Simulation summary

Compound	Space group	Functional	Calculated smallest direct gap [eV]
Ga2Al4AsP5	P3m1	M08-SO	4.875